DFT results

Crystal & Symmetry & System & Functional & Remark & Result \\
\hline
KPO$_2$NH & R-3 & - & r2SCAN & - & potassium phonon band centre 125 1/cm; phosphorus phonon band centre 609 1/cm; oxygen phonon band centre 479 1/cm; nitrogen phonon band centre 672 1/cm; hydrogen phonon band centre 1711 1/cm \\
Cs$_2$LiAl$_3$F$_{12}$ & R-3m & valence-band holes & r²SCAN+SOC & The holes are so heavy that they may hop rather than move in bands, which the calculation assumes & thermopower S with 1e+18 carriers/cm³ at 300 K 833 uV/K; thermopower S with 1e+19 carriers/cm³ at 300 K 635 uV/K; thermopower S with 1e+20 carriers/cm³ at 300 K 436 uV/K; thermopower S with 1e+21 carriers/cm³ at 300 K 238 uV/K \\
SrNi$_2$Ge$_2$ & I4/mmm & - & r2SCAN & - & electrical resistivity along the a axis at 300 K 38 μΩ-cm; resistivity parallel to c at 300 K 40 μΩ-cm \\
ZnIn$_4$P$_4$S & R3m & valence-band holes & HSE06+SOC & - & thermopower S with 1e+18 carriers/cm³ at 600 K 564 uV/K; thermopower S with 1e+19 carriers/cm³ at 600 K 368 uV/K; thermopower S with 1e+20 carriers/cm³ at 600 K 186 uV/K; thermopower S with 1e+21 carriers/cm³ at 600 K 51 uV/K \\
Ac2NI2Cl & Ibam & at 600 K & r²SCAN+rVV10 & - & frequency at 50% cumulative lattice thermal conductivity for 100 nm grains 50 1/cm; frequency at 90% cumulative lattice thermal conductivity for 100 nm grains 381 1/cm \\
minium (Pb$_3$O$_4$) & - & O 1s XPS peak, reference: IrO2, in space group 136 & r2SCAN & - & binding energy E$_B$ (E$_{VBM}$ = 0) 528.07 eV; core-electron binding energy shift (ΔCEBE) -1.93 eV; initial-state CLS -2.58 eV; BE shift due to core-hole screening 0.65 eV \\
LaRhC$_2$ & P4$_1$ & - & r²SCAN+SOC & The undoped crystal's own electrons and holes change the coefficient by 10 μV/K or more up to 10²⁰ per cm³ at 300 K, up to 10²⁰ at 600 K and up to 10²¹ at 900 K, and the second set's often at heavier doping and lower temperature too. Those values hang on the gap, and on giving electrons and holes the same relaxation time. r2SCAN can close a real gap. HSE06 gives these bands a gap of 0.19 eV & thermopower S (undoped, T = 300 K) 34 uV/K; thermopower S (undoped, T = 600 K) 28 uV/K; thermopower S (undoped, T = 900 K) 19 uV/K \\
DyVO4 & I41/a & at 300 K & r2SCAN & - & κ$_L$,a 7.1 W/mK; lattice thermal conductivity along [010] 7.1 W/mK; lattice thermal conductivity κ$_l$ in the c direction 5.9 W/mK \\
cryolite-type Na$_3$AlH$_6$ & - & - & r2SCAN & - & strongest infrared line wavenumber 758 1/cm; intensity of the strongest infrared line 2172 km/mol; total integrated IR intensity 14574 km/mol; highest infrared-active longitudinal optical mode frequency 1486 1/cm \\
A15 Mo$_3$Si & Pm-3n & T/K = 300 & r2SCAN & - & ω at 50% κ$_{ph}$ accumulation 102 1/cm; ω at 90% κ$_{ph}$ accumulation 242 1/cm \\
CsVI3 & P63/mmc & at 300 K & r²SCAN+U+rVV10 & - & median MFP of heat-carrying phonons 5.3 nm; median phonon group velocity (heat-carrying modes) 1.3 km/s; median relaxation time of heat-carrying phonons 3.5 ps \\
orthorhombic Y$_2$W$_3$O$_{12}$ & - & - & r2SCAN & - & highest infrared-active longitudinal optical mode frequency 1008 1/cm \\